Calculated properties

DFT-r2SCAN predicts that Y_Zr-N_O in baddeleyite (zirconium(IV) oxide) (charge +3, at a 3-fold site of O, C1 symmetry, atom: the defect's N, with 2 O and 2 Zr as neighbours) has an Einstein frequency along the stiffest axis (all other atoms fixed) of 915 cm^-1, a ν̃_E (intermediate-stiffness axis, all other atoms fixed) of 753 cm^-1 and a single-atom vibrational frequency in the softest direction with all other atoms frozen of 306 cm^-1.
PBEsol at r²SCAN's lattice gives Sn_C-O_C in carbon (C) (space group Fd3̄m, #227) (charge 0, Cs symmetry, atom: the defect's O, with 2 C and 1 Sn as neighbours) an Einstein frequency along the stiffest axis (all other atoms fixed) of 899 cm^-1.
DFT-r2SCAN gives Crᵢ-Al_Si in c-elemental silicon (charge 0, C3v symmetry, atom: the defect's Al, with 4 Si and 1 Cr as neighbours) an Einstein frequency along the stiffest axis (all other atoms fixed) of 436 cm^-1, a ν̃_E (intermediate-stiffness axis, all other atoms fixed) of 278 cm^-1, a single-atom vibrational frequency in the softest direction with all other atoms frozen of 275 cm^-1 and an Einstein frequency along the stiffest axis (all other atoms fixed, 64-site supercell, single k-point) of 442 cm^-1.
DFT-r2SCAN gives P_In-P_In in ZB indium monophosphide (charge +2, Cs symmetry, atom: the defect's P with the shorter distance to its nearest P, with 4 P as neighbours) (remark: the defect has a further local mode, which wasn't calculated; further local modes may be missing; may depend on the cell's size and k-points) an Einstein frequency along the stiffest axis (all other atoms fixed) of 322 cm^-1, a ν̃_E (intermediate-stiffness axis, all other atoms fixed) of 308 cm^-1 and a single-atom vibrational frequency in the softest direction with all other atoms frozen of 307 cm^-1.